Q: What does LAK give for Ti3IrSi4 in Pm, No. 6?
A: The theoretical band gap is 0.00 eV.

Q: What does DFT (LDA) give for ferroelectric orthorhombic HfO2?
A: The heat of formation is -4.00 eV per atom.
In the lab, HfO2 (monoclinic, P21/c) shows a formation enthalpy of -1117.6 kJ/mol (298 K, combustion calorimetry).

Task: estimate the DFT (LDA) result for Al2CO in P-6m2, No. 187 (under an applied pressure of 6 GPa) (remark: without LO-TO splitting).
Answer: highest Γ-point phonon frequency 800 cm⁻¹

Task: estimate the DFT-r2SCAN result for NaYbS2 in R-3m, No. 166 (-2% uniaxial strain parallel to [0001]) (remark: 4f levels left out).
Answer: strain-induced change in total energy 2.041 meV atom⁻¹ and longitudinal stress in uniaxial tension (+) or compression (−) -1.437 GPa